First-principles data

compound; space group; case; method; remark; result
rhombohedral Y₂CBr₂; No. 166; isolated sheet, 3 layers; HSEsol+SOC; -; effective mass of electrons 0.36 m_0
orthorhombic WNiAl; No. 65; (100) facet, 8.1 Å film; r2SCAN+rVV10; -; specific surface energy 2.71 J/m^2
tetragonal Ca₃Pd₄Al₄; No. 121; neutral calcium-site vacancy (site 2 of 2), 33-atom cell; HSE06; -; electronic DOS in a window of about ±0.4 eV centered on the Fermi energy 0.411 states/eV per atom
BeCd4SSe4; R3m; (11-20) surface, 4.1 Å film; PBEsol; -; E_vac − E_VBM 5.95 eV
tetragonal Y₃Rh₂In; No. 123; -; rev-vdW-DF2; -; electronic DOS in a window of about ±0.2 eV centered on the Fermi energy 0.565 states/eV per atom
cubic Y₃GeC; No. 221; -; r²SCAN; -; "lattice parameter along the a axis 4.809 Å; density 5.246 g/cm^3; average nearest-neighbor distance 2.604 Å; Ge–neighbour distance averaged over the 12 closest atoms 3.401 Å"
tetragonal ZrMoAl₆; No. 123; substitutional hafnium on the zirconium site, 1 in 4; PBEsol; -; substitutional energy 0.31 eV
orthorhombic ordered CdSe₀.₁₂₅Te₀.₈₇₅; No. 42; substitutional antimony on the tellurium site (site 1 of 3), 14.3% Sb; HSE06; -; "theoretical largest eigenvalue gap in the neighborhood of the Fermi level 1.004 eV; theoretical gap between the highest occupied and lowest unoccupied levels 0.000 eV"
BiSbSeTe2; R-3m; sheet, 1 layer; rev-vdW-DF2; doubtful; E_vac − E_VBM 5.33 eV
Rh3BSn; P4/mbm; (100) surface, 11.4 Å film; PBEsol; -; electronic DOS in a window of about ±0.2 eV centered on the Fermi energy 0.469 states/eV per atom
Sc2BiSbTe6; Cm; neutral Sc vacancy (site 1 of 2), 30-atom cell, from the pure elements; rVV10; doubtful; E_f 4.64 eV
rhombohedral RhPt₃Al₄; No. 146; -; r²SCAN; -; "lattice parameter along the a axis 6.869 Å; unit cell dimension c 8.417 Å"
Hf2Ir; I4/mmm; (001) surface, 15.6 Å film; MVS; -; vacuum work function 4.35 eV
TiNbMnRu; F-43m; (110) surface, 6.5 Å film; PBEsol; -; magnetic moment 0.29 μB per atom
palmierite-type strontium orthovanadate; -; substitutional nickel on the vanadium site, 1 in 4; PBEsol; -; "net spin magnetic moment per cell 1 μB; maximum site-projected spin moment 0.552 μB"
Ga4NP2As; P3m1; (11-20) surface, 3.7 Å film; r²SCAN; -; theoretical VBM–CBM gap 2.60 eV
Ga7PAs2Sb4; Cm; Se substituting for As (site 2 of 2), 1 in 6; r²SCAN; -; theoretical gap between the highest occupied and lowest unoccupied levels 0.000 eV
rhombohedral Rb₃SbF₆; No. 146; substitutional zinc on the antimony site, 1 in 4; AM05; doubtful: it includes the strain energy of another functional's geometry; substitutional energy 0.95 eV
AuGa2; I4/mmm; Cd substituting for Ga, under -1% of biaxial strain in the (001) plane, 1 in 16; vdW-DF-C09; -; electronic DOS in a window of about ±0.4 eV centered on the Fermi energy 0.307 states/eV per atom
Li2ReO3; R-3c; Nb substituting for Re, 1 in 8; r²SCAN; doubtful; substitutional energy -4.32 eV
tetragonal Rb₂MgMnF₆; No. 123; neutral native manganese interstitial, 30-atom cell; HSE06; "not the ground state; doubtful"; theoretical largest eigenvalue gap in the neighborhood of the Fermi level 1.411 eV
triclinic SrAg₂SiTe₃Se; No. 1; -; r²SCAN; -; bulk modulus 28 GPa
Rb2KNiF6; Fm-3m; neutral K vacancy, 40-atom cell; PBEsol; -; "electronic DOS in a window of about ±0.4 eV centered on the Fermi energy 0.241 states/eV per atom; spin polarization around the Fermi energy 90.39 %; net spin magnetic moment per cell 3 μB; maximum site-projected spin moment 0.613 μB"
orthorhombic Ba₂Lu₂O₅; No. 46; neutral barium-site vacancy, 36-atom cell; HSE06; -; "theoretical largest eigenvalue gap in the neighborhood of the Fermi level 3.525 eV; theoretical gap between the highest occupied and lowest unoccupied levels 0.000 eV; maximum site-projected spin moment 0.256 μB"